* MgCd3O4 (Pm-3m): PBE+D3 (remark: doubtful: the cell and its end members may not have kept one structure) mixing energy relative to MgO and CdO in the Fm$\bar{3}$m structure 83.91 meV per atom
* tetragonal MgCdO$_2$ (P4/mmm): revTPSS (remark: doubtful: it includes the strain energy of another functional's geometry) mixing energy relative to MgO and CdO in the Fm$\bar{3}$m structure 146.0 meV per atom